Computed values

| Crystal | Space group | Method | Absorption of a small sphere in water (400 to 700 nm) [μm²/μm³] | Absorption of a small sphere in water (700 to 1350 nm) [μm²/μm³] |
|---|---|---|---|---|
| intermetallic La₂Au₂Sn | No. 71 | r2SCAN meta-GGA | 21 | 5.9 |